DFT results

monoclinic bismuth scandium oxide (BiScO$_{3}$) (C2/m), (010)-oriented surface, BiScO$_{3}$-terminated, with BiScO$_{3}$ beneath, from the bulk band edges; HSE06; ionization energy: 5.36 eV
tetragonal KNaSmTaO$_{5}$ (P4/nmm), $\mathrm{N_{O}}$ defect, Wyckoff position 2c at (0.25, 0.25, 0.96); HSE06 (remark: 4f levels left out); charge-state transition level (0/-1) referenced to the VBM: 1.86 eV; charge-state transition level (0/-1) under the CBM: 3.22 eV
m-hafnium(IV) oxide, ($\mathrm{Al_{Hf}}$–$\mathrm{F_{O}}$) defect complex; HSE06 (remark: the host may rearrange around Al_Hf–F_O(+2); the host may rearrange around Al_Hf(+1)); E$_{b}$ ($\mathrm{Al_{Hf}}$ (q = +1) + $\mathrm{F_{O}}$ (q = +1) → ($\mathrm{Al_{Hf}}$-$\mathrm{F_{O}}$) (q = +2), energy cost of separating the pair): -0.03 eV
trigonal BaCu$_{2}$GeS$_{4}$ (P3$_{1}$21), $\mathrm{V_{Ge}}$ defect, in the growth environment that most promotes this defect; r2SCAN with HSE06 band edges (remark: further charges may be stable); formation energy in the -4 charge state with the Fermi level at the valence band maximum: 9.55 eV
orthorhombic NdNiC$_{2}$ (Amm2), (111)-oriented surface, C-terminated, with C and Nd beneath; r²SCAN; vacuum work function: 3.12 eV
Rh3PdIn4 (R-3m), (11-20) surface, ending in Rh3PdIn4 over Rh3PdIn4; r²SCAN; isotropic surface stress f (tensile positive): 3.9 N/m
CeNiGe2 (Cmcm), (001) surface, ending in CeNiGe2 over CeNiGe2; r²SCAN; surface energy: 1.15 J/m^2
α-germanium, $\mathrm{La_{Ge}}$ defect; r2SCAN with HSE06 band edges (remark: further charges may be stable); unpaired electron number in the q = +1 state: 0.00; unpaired electron number in the q = 0 state: 1
monoclinic CaMg$_{3}$GeN$_{4}$ (Cm), $\mathrm{Li_{Ca}}$ defect; r2SCAN with HSE06 band edges (remark: further charges may be stable); charge-state transition level (0/-1) referenced to the VBM: 0.68 eV; charge-state transition level (0/-1) under the CBM: 1.65 eV
orthorhombic CsNaTiO$_{3}$ (Cmcm), $\mathrm{V_{O}}$ defect, on the 8e position, fractional coordinates 0.29, 0, 0; HSE06 (remark: further charges may be stable); charge-state transition level (+2/+1) referenced to the VBM: 3.25 eV; charge-state transition level (+2/+1) under the CBM: 1.91 eV; charge-state transition level (+1/0) referenced to the VBM: 3.76 eV; charge-state transition level (+1/0) under the CBM: 1.40 eV
monoclinic silver plumbite (Ag$_{2}$PbO$_{2}$) (C2/c), (20$\bar{1}$)-oriented surface, terminated by a half layer of PbO$_{2}$, with 2 Ag beneath; r²SCAN; onset of empty surface states below the bulk CB edge: 0.56 eV; isotropic surface stress f (tensile positive): 0.2 N/m
orthorhombic SrSF (Cmce), $\mathrm{H_{i}}$ defect; r2SCAN with HSE06 band edges; charge-state transition level (0/-1) referenced to the VBM: 0.70 eV; charge-state transition level (0/-1) under the CBM: 2.03 eV
pseudowollastonite-type barium metagermanate (C2/c), $\mathrm{K_{Ba}}$ defect, Wyckoff position 4c at (0.25, 0.25, 0); r2SCAN with HSE06 band edges (remark: further charges may be stable); no-phonon line energy for electron trapping by the defect in charge state 0: 3.89 eV; relaxation energy for electron capture in charge state 0: 1.23 eV; mean phonon energy E$_{ph}$ for capture of an electron by the 0 charge state: 56 meV; lower-bound Huang-Rhys factor for capture of an electron by the defect with charge 0: 21.9; configuration-coordinate crossing-point barrier for electron capture by the 0 charge state: 1.43 eV; E$_{em}$ (radiative e⁻ capture, initial charge 0): 2.66 eV
cuprite red copper oxide, migration of the nitrogen interstitial, q=-1; HSE06 (remark: At the lowest form the closed shell isn't the lowest electronic state; In HSE06 the form with 2 unpaired electrons is 0.26 eV lower, and its own barrier is 1.32 eV); 3D migration barrier: 1.17 eV
rhombohedral TeSe$_{2}$ (R$\bar{3}$m), (01$\bar{1}$8)-oriented surface, Se-terminated, with Te beneath; r2SCAN+rVV10; outward relaxation of surface Se atoms relative to the slab center: -0.02 Å
cubic perovskite strontium cobaltate, (210)-oriented surface, terminated by a half layer of SrO, with CoO$_{2}$ beneath; r²SCAN; vacuum work function: 5.02 eV